First-principles data

Compound; Symmetry; Case; Method; Remark; Result
luzonite Ga3AlAs4; P-43m; interstitial O, an ordered alloy; r2SCAN; -; "Q_Bader(O), q = 0 -1.44 e; Q_Bader(O), q = -2 -1.49 e"
Ta(CH3)3Cl2 on Al-precovered (17.2 nm⁻²), Al-terminated Al3Ta(110); -; slab area 1.4 × 10⁻¹⁴ cm² per cell; optB88-vdW//rev-vdW-DF2; "the same calculation in rev-vdW-DF2 missed its lab check on clean surfaces; it binds differently on the clean surface"; weakening of adsorption relative to the clean surface (positive if weaker) 0.05 eV
ZrC; Fm-3m; interstitial B diffusion, P_B2H6 = P_H2 = 1 bar, hypothetical dilute solution with compound formation suppressed; PBEsol + harmonic transition-state theory on rescaled r2SCAN geometries and vibrations; not checked against measurements; "log₁₀[Φ/(atoms m⁻¹ s⁻¹)] at 100 °C -11.7; log₁₀[Φ/(atoms m⁻¹ s⁻¹)] at 400 °C 5.8; log₁₀[Φ/(atoms m⁻¹ s⁻¹)] at 800 °C 14.0"
Zn-Ti co-doped wurtzite AlN with 16.7% Zn and 16.7% Ti on the cation sites; -; film orientation (0001), biaxial strain -2%, one Al32Zn8Ti8N48 SQS, switching path: uniform, via layered hexagonal; LDA; not checked against measurements; "energy barrier to polarisation reversal, ΔEb 454.1 meV per formula unit; end-point energy difference of the switching path (final minus initial) at fixed dopant arrangement -2.2 meV per formula unit; Ps along c (ΔP/2) 140.6 μC/cm²"
beta-Si3N4; -; Rh substitutional on Si (Rh(Si)), charge 0, spin 1/2, about Cs symmetry, nucleus: N with 2 Si at 1.71 to 1.72 Å and 1 Rh at 1.84 Å, 1.84 Å from the atom with the most spin; r2SCAN on HSE06 geometries; -; "e²Qq/h (¹⁴N) 0.77 MHz; net spin within the atom's Voronoi cell 0.082 electrons"
GaN; -; vacancy-S pair (V(N)–S(N)), charge 0, Cs symmetry, local vibrational mode: the 2nd highest of 3, in a phonon gap; HSE06 at r2SCAN's lattice; "its lab check passed, but had no case like this; the structure may be metastable in r2SCAN"; harmonic frequency 373 cm⁻¹
a Ge dangling bond (backed by three Si) with added OH near the interface of SiO2 on relaxed Si0.75Ge0.25(001); -; 0.6 Å into the Si0.75Ge0.25 from interface 2; HSE06; "one site in one model; one charge is only metastable; a lower structure may be missing; the passivant doesn't stay bonded at the defect; the defect moves or rebonds away from this site; its rebonding leaves an atom further out short of a bond; its depth differs with its charge; this method missed its lab check"; "E(0/-1) − EV, with EV of Si0.75Ge0.25 1.79 eV; E(0/-2) − EV, with EV of Si0.75Ge0.25 1.38 eV"
surface reaction HCOOH_ads → HCOO_ads + H_ads on Ir(211) with 9.1 × 10¹⁴ cm⁻² of preadsorbed CO; -; slab area 1.09 × 10⁻¹⁴ cm² per cell; harmonic transition-state theory on rev-vdW-DF2; "this method missed its lab check on clean surfaces' barriers; any barrier to entering the layer is left out"; log10 of the reactive sticking coefficient at 300 °C, neglecting site blocking by the layer -2.2
AlN; -; H-Mg pair (H(i)–Mg(Al)), spin magnetic moments of 0 and 1 μB in charge states 0 and -1, respectively, metastable in charge state -1; HISS; "one charge is never the lowest (negative U); one vibration describes it poorly; such barriers missed their lab check, and real ones can be far lower"; "height of the crossing point above the initial-state minimum in the configuration coordinate diagram, electron capture at q = 0 0.41 eV; classical hole-capture energy barrier from the crossing of the configuration-coordinate curves, initial charge -1 0.55 eV"
zinc-blende GaAs; F-43m; As on Ga's site next to C on As's site, charge -1; r2SCAN; "such values missed their lab check; one k-point can split like atoms by about 0.3 eV"; "initial-state ΔBE(As 3d) vs. defect-free crystal (single atom at r = 1.0 Å from defect center) 0.70 eV; initial-state ΔBE(As 3d) vs. defect-free crystal (single atom at r = 3.2 Å from defect center) 0.02 eV; mean initial-state As 3d binding energy shift of 2 atoms at 3.4 Å from the defect centre, relative to the pristine crystal -0.29 eV; mean initial-state As 3d binding energy shift of 5 atoms at 4.0 Å from the defect centre, relative to the pristine crystal -0.23 eV; mean initial-state As 3d binding energy shift of 3 atoms at 4.7 Å from the defect centre, relative to the pristine crystal -0.24 eV"
LaF3 (0001) surface; -; ligand transfer F* + MoO2Cl2 → Cl* + MoO2FCl, which hands Cl to a top La atom (originally bonded to 9 F), periodic surface cell, 1.33 nm² in area; ωB97M-V//r2SCAN+rVV10; "not checked against measurements; other bonds change too"; "reaction energy from the separated reactants to the separated products -0.17 eV; reaction energy before product desorption, relative to the separated reactants -1.48 eV; E_des(product) 1.31 eV"
ZnO; -; vacancy-Sn pair (V(Zn)–Sn(Zn)), ground-state configuration in each charge state; HSE06; not checked against measurements; "algebraically smallest eigenvalue of Pij, the elastic dipole tensor, in the 0 charge state (positive if the crystal expands) 1.8 eV; intermediate principal elastic dipole component, charge 0 (sign convention: positive = expansive) 9.6 eV; highest principal component of the elastic dipole tensor, P_max (charge state 0, positive for expansion of the host) 10.4 eV"
HfZrO4; Pc; C on O's site, on the O site with 2 Hf + 2 Zr neighbours at a mean 2.19 Å, net spin 0 μB at charge +4 and 1 μB at charge +3, in a metastable form at charge +4; DD-r2SCAN; "it has rearranged away from the named sites; such barriers missed their lab check, and real ones can be far lower"; Marcus activation energy for electron capture by the defect in charge state +4 0.70 eV
RuAl(110) with 1.0 Br per nm² on its terrace; -; etch step *Ru + *Br → RuBr(g) (the Ru is an adatom, and takes Br from the terrace), 1.00 nm² cell; transition-state theory on RPBE//r2SCAN+rVV10; "not checked against measurements; its electronic state is in doubt; r2SCAN+rVV10's magnetism here may be an artefact; the products lie above the transition state"; "log10 k for crossing the barrier at 25 °C (k in s⁻¹) 9.3; log10 k for crossing the barrier at 250 °C (k in s⁻¹) 10.7; log10 k for crossing the barrier at 600 °C (k in s⁻¹) 11.4"
adsorbate-free Si(111)-2×2 with adatoms; -; "reaction Si3H8(g) → Si2H5* + SiH3* (dissociative adsorption; Si2H5 goes to the Si adatom and SiH3 to the Si rest atom) at an adatom and the nearest rest atom (bare Si and bare Si), simulation box cross-sectional area: 1.54 nm2"; r2SCAN+rVV10; not checked against measurements; "energy change on reactant adsorption (adsorbed minus separated) -0.50 eV; final-state energy referenced to the separated reactants -2.21 eV"
amorphous gallium zinc oxide with an atomic Ga:Zn ratio of 1:2; -; "O atom (bonded to 4 Zn; 3.39 Å from the defect) at an O vacancy with one H 4.0 Å away (charge -1; as H on metal; the missing O was bonded to 1 Ga and 2 Zn; the metals nearest to the vacant site are Zn at 1.4 Å, Zn at 1.7 Å, Ga at 2.1 Å, Ga at 3.1 Å and Zn at 3.2 Å)"; HSE06 on r2SCAN geometries; "such values missed their lab check; a learned potential made the glass; metals trap two of the electrons, and in HSE06 such forms are almost never as stable as charge +1"; nuclear quadrupole coupling constant C_Q of ¹⁷O 2.67 MHz
wurtzite ZnO with 2.08% of the anions replaced by Se; -; Zn48O47Se cell at zero stress, uniform ferroelectric switching through the h-BN-like structure; LDA; not checked against measurements; "energy barrier to polarisation reversal, ΔEb 134.3 meV per formula unit; end-point energy difference of the switching path (final minus initial) at fixed dopant arrangement 0.0 meV per formula unit; Ps along c (ΔP/2) 87.4 μC/cm²"
MgZnO2 (Pmc2₁) with 6.25% Ce substitution for Zn (1.3×10²¹ cm⁻³); -; ordered alloy, periodic array of neutral dopants, at the undoped r2SCAN lattice, site symmetry m; r2SCAN; not checked against measurements; "average first-shell distance around cerium 2.236 Å; shortest nearest-neighbour bond length at the cerium atom 2.223 Å; length of the longest bond between cerium and its nearest neighbours 2.274 Å; Ce off-center displacement 0.09 Å; total spin moment per impurity 1.01 Bohr magnetons; mean bond distance between the atom to be replaced and its first neighbours in the perfect host crystal 1.982 Å"
RhCp(CO)2 adsorbed on Rh(211) precovered with 7.3 CO per nm²; -; slab area 1.78 × 10⁻¹⁴ cm² per cell; rev-vdW-DF2; "this method missed its lab check on clean surfaces; a bond is so stretched that an adsorbate may be little more than its pieces; it may split as it lands"; weakening of adsorption relative to the clean surface (positive if weaker) 1.32 eV
aqueous reaction HF + Si(OH)3(Si(OH)3) → SiH(OH)3 + SiF(OH)3; -; 1 mol dm⁻³ in pure water, undissociated forms, no explicit solvent; PBE0-D3(BJ)/SMD//B3LYP-D4; "checked against only a few measurements; the continuum hydrates HF too weakly"; reaction free energy at 25 °C -157.0 kJ mol⁻¹
amorphous indium zinc oxide with an atomic In:Zn ratio of 1:3; -; "O atom (bonded to 4 Zn; 2.99 Å from the defect) at interstitial H (charge +1; as a hydroxyl; nearest metals Zn at 2.3 Å, Zn at 2.5 Å, Zn at 2.5 Å, Zn at 2.5 Å and In at 2.6 Å)"; HSE06 on r2SCAN geometries; "such values missed their lab check; a learned potential made the glass"; nuclear quadrupole coupling constant C_Q of ¹⁷O -1.93 MHz
cubic diamond (C); -; Ge-Al pair (Ge(C)–Al(C)), ground-state configuration in each charge state; DD-r2SCAN; -; "relaxation volume at charge +1, Fermi level at the top of the valence band 17.3 Å3; relaxation volume in charge state +1 with the Fermi level at the conduction band minimum 18.2 Å3; dE_f/dε_∥ ((001) biaxial strain, tension positive, charge state +1, EF = E_VBM) -905 meV/%; minimum ∂E_form/∂ε over orientations, uniaxial tension along [110] with lateral relaxation, charge state +1, Fermi level at Ev -604 meV/%; maximum strain derivative of the defect formation energy over orientations, uniaxial tension along [110], charge state +1, Fermi level at the VBM -292 meV/%"
hexagonal La2O3; -; Y-Al pair (Y(La)–Al(La)), charge -1, spin 1/2, about Cs symmetry, nucleus: La with 7 O at 2.36 to 2.72 Å, 6.96 Å from the atom with the most spin; HSE06; the isotropic part lacks core polarization; "smallest-magnitude principal value of the ¹³⁹La hyperfine tensor 11.7 MHz; lanthanum-139 principal hyperfine constant A2 (second largest in magnitude) 12.5 MHz; eigenvalue of the ¹³⁹La hyperfine interaction tensor with the largest absolute value 12.6 MHz"
amorphous indium zinc oxide with an atomic In:Zn ratio of 1:1; -; "O atom (bonded to 1 In and 3 Zn; 3.73 Å from the defect) at interstitial H (charge -1; as a hydroxyl; nearest metals In at 2.6 Å, Zn at 2.6 Å, In at 2.6 Å, In at 2.9 Å and Zn at 2.9 Å)"; LAK on r2SCAN geometries; "such values missed their lab check; a learned potential made the glass; metals trap two of the electrons, and in HSE06 such forms are almost never as stable as charge +1; includes a lasting rearrangement of the glass"; nuclear quadrupole coupling constant C_Q of ¹⁷O 3.35 MHz
NiSi; Pnma; randomly distributed substitutional Ir on Ni sites, mean over directions with stationary atoms, defect-to-lattice-site ratio 12.0:100, or 24% of the nickel positions; r2SCAN + Kubo-Greenwood on PBEsol geometries; over 15% unsure, as the sampled cells differ; "residual (zero-temperature) resistivity 80.6 μΩ·cm; residual electrical resistivity normalized by defect concentration 6.7 μΩ cm per % of sites"
HfS2; P-3m1; 1T polytype, in shear on (0001) along [1-100], other stresses relaxed; r2SCAN+rVV10; the indices depend on the axes' setting, which may be turned 180° about c from the usual one; "gap between the layers (at 8.7% shear strain) 3.065 Å; gap between the layers (at 10.5% shear strain) 3.083 Å; gap between the layers (at 14% shear strain) 3.119 Å"
amorphous mixed oxide of indium, gallium and zinc in the atomic proportions 3:1:1; -; O atom (bonded to 1 In and 2 Ga at 1.85 to 2.12 Å), quenched sample no. 5, free of defects; LAK on r2SCAN geometries; "such values missed their lab check; a learned potential made the glass"; nuclear quadrupole coupling constant C_Q of ¹⁷O 4.28 MHz
the reaction CH2C* → CHC* + H* on Al-terminated NiAl(100); -; -; r2SCAN+rVV10//rev-vdW-DF2; not checked against measurements; reaction energy with each species adsorbed separately 0.01 eV
isolated Ru_ad on Pt(111) with a 1/4 ML S adlayer; -; -; PBEsol; "the same calculation in r2SCAN+rVV10 missed its lab check on metal adatoms; the added element's arrangement is assumed"; Eb of the adatom relative to the free atom (negative = bound) -5.287 eV
Ti2N; P42/mnm; Cr diffusion via vacancies, replacing titanium, with a titanium-site vacancy as its partner; r2SCAN; -; "magnetic moment of the chromium atom in the minimum-energy configuration 2.20 Bohr magnetons; ground-state relaxation volume -5.9 Å3; nearest chromium-nitrogen separation in the lowest-energy state 2.00 Å"
amorphous Ga-Zn oxide (Ga:Zn = 2:1); -; "O atom (bonded to 2 Ga and 1 Zn; 2.86 Å from the defect) at interstitial H (charge +1; as a hydroxyl; nearest metals Zn at 2.4 Å, Ga at 2.4 Å, Ga at 2.6 Å, Zn at 2.6 Å and Ga at 2.8 Å)"; r2SCAN; "not checked against measurements; a learned potential made the glass; includes a lasting rearrangement of the glass; without the cell's charged background, about 0.2 eV higher per unit of positive charge; with the core hole its sign may differ"; "O 1s binding energy shift without final-state effects, relative to the O average in the defect-free film 0.06 eV; change in the atom's initial-state O 1s binding energy on introducing the defect -0.27 eV"
free-standing (-111) slab of monoclinic (P21/c) HfO2 with 6 cation layers; -; bare, doped with 2 N for O and 1 O vacancy per 44 Å² cell, dopants in the second cation layer; LDA on r2SCAN+rVV10 geometries; "the same calculation in r2SCAN+rVV10 missed its lab check; includes a move of the O vacancy to the surface"; energy change on dopant segregation from the middle of the slab (negative if energetically preferred) -0.521 eV per N